Calculated properties

| formula | space group | system | method | lattice constant a [Å] | lattice constant c [Å] | density [g/cm³] | mean distance to the nearest neighbour [Å] | shortest distance from As to its first shell of neighbours [Å] | longest distance from As to its first shell of neighbours [Å] |
|---|---|---|---|---|---|---|---|---|---|
| In3Ga4P6As | No. 160 | +1.5% (0001) biaxial strain | DFT-HSE06 | 4.077 | 68.65 | 4.457 | 2.427 | 2.487 | 2.637 |